DFT results

At the r2SCAN with HSE06 band edges level, O replacing S (O_S) in 8H-zinc sulphide (2b site at fractional coordinates 1/3, 2/3, 0.84, optimal growth conditions for forming this defect) shows a defect formation energy at the valence band maximum (q = 0) of 0.62 eV, a defect formation energy at the valence band maximum (q = -1) of 4.34 eV and a defect formation energy at the valence band maximum (q = -2) of 8.29 eV.

At the r2SCAN with HSE06 band edges level, Pr replacing Cu in cubic NbTaCu₆Se₈ (F4̄3m) (at the chemical potential limit most favorable to the defect) (remark: further charges may be stable) shows a defect formation energy at the valence band maximum (q = +2) of 1.24 eV, a defect formation energy at the valence band maximum (q = +1) of 1.97 eV and a defect formation energy at the valence band maximum (q = 0) of 3.62 eV.

At the r2SCAN+rVV10 with HSE06 band edges level, a vacancy on the S sublattice (V_S) in Ba1 S3 Te1 (No. 62) (Wyckoff 8d, x = 0.12, y = 0.51, z = 0.84, optimal growth conditions for forming this defect) (remark: further charges may be stable) shows a defect formation energy at the valence band maximum (q = +2) of -0.90 eV, a defect formation energy at the valence band maximum (q = +1) of -0.11 eV and a defect formation energy at the valence band maximum (q = 0) of 0.74 eV.

At the r2SCAN with HSE06 band edges level, a vacancy on the N sublattice (V_N) in Ga1 Mg2 N4 Sb1 (No. 31) (2a site (0, 0.34, 0.13), in equilibrium with the host's decomposition products) (remark: further charges may be stable) shows a defect formation energy at the valence band maximum (q = +2) of -0.52 eV and a defect formation energy at the valence band maximum (q = +1) of -0.35 eV.

At the r2SCAN with HSE06 band edges level, a vacancy on the Y sublattice (V_Y) in Mo1 O12 Y6 (No. 148) (growth conditions most conducive to defect formation) (remark: further charges may be stable) shows a defect formation energy at the valence band maximum (q = +1) of 3.72 eV, a defect formation energy at the valence band maximum (q = 0) of 5.56 eV, a defect formation energy at the valence band maximum (q = -1) of 7.00 eV, a defect formation energy at the valence band maximum (q = -2) of 8.45 eV and a defect formation energy at the valence band maximum (q = -3) of 10.14 eV.

At the r2SCAN with HSE06 band edges level, a vacancy on the C sublattice (V_C) in α-magnesium sesquicarbide (Wyckoff site 4g, x = 0.21, y = 0.88, z = 0, growth conditions minimizing the defect's E_form) shows a defect formation energy at the valence band maximum (q = +2) of -0.03 eV, a defect formation energy at the valence band maximum (q = +1) of 0.85 eV, a defect formation energy at the valence band maximum (q = 0) of 2.01 eV, a defect formation energy at the valence band maximum (q = -1) of 4.48 eV and a defect formation energy at the valence band maximum (q = -2) of 7.32 eV.

At the r2SCAN+rVV10 with HSE06 band edges level, a vacancy on the Sb sublattice (V_Sb) in Al1 Ga1 In1 Sb3 (No. 44) (Wyckoff position 2b at (0, 0.5, 0.91), most favourable chemical potential limit for the defect) (remark: further charges may be stable) shows a defect formation energy at the valence band maximum (q = +1) of 1.80 eV, a defect formation energy at the valence band maximum (q = 0) of 2.14 eV, a defect formation energy at the valence band maximum (q = -1) of 2.41 eV, a defect formation energy at the valence band maximum (q = -2) of 3.15 eV and a defect formation energy at the valence band maximum (q = -3) of 4.31 eV.

At the r2SCAN+rVV10 with HSE06 band edges level, Cl replacing Se (Cl_Se) in Ge2 Se5 Sr2 (No. 14) (lattice site 4e (0.32, 0.51, 0.29), growth environment where the defect forms most readily) (remark: further charges may be stable) shows a defect formation energy at the valence band maximum (q = +1) of -0.83 eV, a defect formation energy at the valence band maximum (q = -1) of 2.76 eV and a defect formation energy at the valence band maximum (q = -2) of 5.18 eV.